[AM05] wurtzite CdS in P63mc, No. 186, [0001] axis strained uniaxially by +1%: calculated band-gap energy = 1.15 eV [observed: unstrained CdS (P63mc): band gap 2.4 eV (295 K)]